When LiAlSiI$_{8}$ [P2$_{1}$3] is calculated with r²SCAN, the computed bandgap energy is 2.99 eV.
When ferrous orthotitanate [Imma] is calculated with r²SCAN, the crystal density is 4.89 g cm⁻³ and the cohesive energy E$_{c}$ is 5.77 eV atom⁻¹. Experimentally, Fe2TiO4 (ulvospinel, Fd-3m) has a density of 4.777 g/cm³.